Calculated properties

monoclinic zirconium dioxide, substitutional carbon impurity at the oxygen site neighboring a substitutional chlorine impurity at the oxygen site, charge 0, spin 1/2, on the O site with 4 Zr at a mean 2.21 Å and the O site with 3 Zr at a mean 2.09 Å, about C1 symmetry, nucleus: Zr with 6 O at 2.07 to 2.36 Å and 1 C at 2.21 Å, 2.21 Å from the atom with the most spin / DD-PBE0 on HSE06 geometries (remark: this charge is never the stable one) / quadrupole coupling eQVzz/h of ⁹¹Zr: -27.9 MHz / net spin on the atom (in its Voronoi cell): 0.092 electrons